Computed values

formula  symmetry  method  remark  ΔEf [eV atom⁻¹]
Hf2Ti3N5  I4/mmm  LAK  doubtful: it includes the strain energy of another functional's geometry  -1.81
rhombohedral TaW  R3̄m  DFT (PBE)  -  -0.07
monoclinic TaW₃Mo₃  Cm  r2SCAN meta-GGA  doubtful: it includes the strain energy of another functional's geometry  -0.05
trigonal NbSiC₂  P3̄m1  PET-OMAD-S (machine-learned potential)  doubtful: it includes the strain energy of another functional's geometry  0.17
trigonal Hf₂TiS₃Se₃  P3m1  PBE+D3(BJ)  -  -1.42
NaGeVO4  Pnma  PBE+U  -  -2.26
monoclinic SnGe₃Se₂Te₂  Pm  r2SCAN meta-GGA  doubtful: it includes the strain energy of another functional's geometry  -0.13
trigonal ReWS₃Se  P3m1  DFT-LDA  doubtful: it includes the strain energy of another functional's geometry  -0.67
PdRuGe  P63/mmc  MACE-MPA-0 (machine-learned potential)  -  -0.13
LaRu2Si2  I4/mmm  r2SCAN meta-GGA  doubtful: it includes the strain energy of another functional's geometry  -0.94
ZrMo3Fe3Ge6  Cmm2  DFT (PBEsol)  not the ground state; doubtful: it includes the strain energy of another functional's geometry  -0.19
monoclinic Cd₆SeTe₅  P2/m  DFT (PBEsol)  -  -0.28
orthorhombic MgNiZn  Imma  DFT (PBE)  doubtful: it includes the strain energy of another functional's geometry  -0.26
tetragonal LaIrSi₃  I4mm  DFT (PBE)  -  -0.86
trigonal SrGeTeS₆  P3̄1c  PET-OMAD-S (machine-learned potential)  -  -0.40
rhombohedral PbZrS₃  R3m  PET-OMAD-S (machine-learned potential)  doubtful: it includes the strain energy of another functional's geometry  -1.07